Calculated properties

| formula | case | functional | remark | result |
|---|---|---|---|---|
| amorphous indium gallium zinc oxide (In:Ga:Zn = 4:1:1 in atomic ratio) with interstitial hydrogen | realization no. 2 of the 174-atom cell | r2SCAN + transition-state theory | a learned potential made the glass; the activation energy is too high, to judge by measurements | log₁₀ D<sub>q</sub> (cm² s⁻¹), q = +1, at 100 °C -16.0 |
| interstitial H in amorphous In-Ga oxide (In:Ga = 2:1) | mean over samples | HSE06 (relaxed in HSE06) + transition-state theory with r2SCAN prefactors | a learned potential made the glass; the activation energy is too high, to judge by measurements | log10 defect diffusivity (cm²/s), 100 °C, E<sub>F</sub> at conduction band minimum, trapping at q = -1 -18.4 |
| amorphous indium gallium zinc oxide (In:Ga:Zn = 1:2:1 in atomic ratio) with interstitial hydrogen | realization no. 8 of the 171-atom cell | HSE06 (relaxed in HSE06) + transition-state theory with r2SCAN prefactors | a learned potential made the glass; the activation energy is too high, to judge by measurements | log₁₀ D<sub>q</sub> (cm² s⁻¹), q = +1, at 100 °C -20.7; log₁₀ D<sub>q</sub> (cm² s⁻¹), q = +1, at 200 °C -16.5; log₁₀ D<sub>q</sub> (cm² s⁻¹), q = +1, at 300 °C -13.9; log₁₀ D<sub>q</sub> (cm² s⁻¹), q = +1, at 400 °C -12.0 |
| amorphous indium gallium zinc oxide (In:Ga:Zn = 3:2:1 in atomic ratio) with interstitial hydrogen | realization no. 2 of the 174-atom cell | HISS + transition-state theory with r2SCAN prefactors | a learned potential made the glass; the activation energy is too high, to judge by measurements | log₁₀ D<sub>q</sub> (cm² s⁻¹), q = +1, at 100 °C -16.3; log₁₀ D<sub>q</sub> (cm² s⁻¹), q = +1, at 200 °C -13.2 |
| hydrogen interstitial defect in a-Ga-Zn-O, Ga/Zn = 1/1 | mean across samples | HISS + transition-state theory with r2SCAN prefactors | a learned potential made the glass; the activation energy is too high, to judge by measurements | log₁₀ D<sub>q</sub> (cm² s⁻¹), q = +1, at 100 °C -18.5; log₁₀ D<sub>q</sub> (cm² s⁻¹), q = +1, at 200 °C -14.9; log₁₀ D<sub>q</sub> (cm² s⁻¹), q = +1, at 300 °C -12.5 |
| an O vacancy in amorphous In-Ga oxide (In:Ga = 3:1) | 180-atom sample no. 6 | HSE06 + transition-state theory with r2SCAN prefactors | a learned potential made the glass; not checked against measurements; corrected for the glass's own relaxation | log10 defect diffusivity (cm²/s), 200 °C, E<sub>F</sub> at conduction band minimum, trapping at q = 0 -14.1 |
| amorphous indium tin zinc oxide (In:Sn:Zn = 1:1:1 in atomic ratio) with interstitial hydrogen | realization no. 3 of the 150-atom cell | HSE06 + transition-state theory with r2SCAN prefactors | a learned potential made the glass; the activation energy is too high, to judge by measurements on In-Ga-Zn oxides | log₁₀ D<sub>q</sub> (cm² s⁻¹), q = +1, at 100 °C -16.6; log₁₀ D<sub>q</sub> (cm² s⁻¹), q = +1, at 200 °C -13.8; log₁₀ D<sub>q</sub> (cm² s⁻¹), q = +1, at 300 °C -11.9; log₁₀ D<sub>q</sub> (cm² s⁻¹), q = +1, at 400 °C -10.6 |
| hydrogen interstitial defect in a-In-Hf-O, In/Hf = 5/1 | realization no. 2 of the 155-atom cell | DD-PBE0 + transition-state theory with r2SCAN prefactors | a learned potential made the glass; the activation energy is too high, to judge by measurements on In-Ga-Zn oxides | log₁₀ D<sub>q</sub> (cm² s⁻¹), q = +1, at 100 °C -16.6; log₁₀ D<sub>q</sub> (cm² s⁻¹), q = +1, at 200 °C -13.4; log₁₀ D<sub>q</sub> (cm² s⁻¹), q = +1, at 300 °C -11.3; log₁₀ D<sub>q</sub> (cm² s⁻¹), q = +1, at 400 °C -9.9 |